| crystal | space group | case | functional | remark | result |
|---|---|---|---|---|---|
| In2GaTeSe2 | P3m1 | +1.6% uniaxial strain along [11-20], other dimensions held | HSE06+D3(BJ) | - | calculated band-gap energy 0.71 eV |
| InGa<sub>2</sub>AlSb<sub>2</sub>As<sub>2</sub> | #38 | - | HSE | doubtful | m<sub>e</sub>* 0.06 m_e |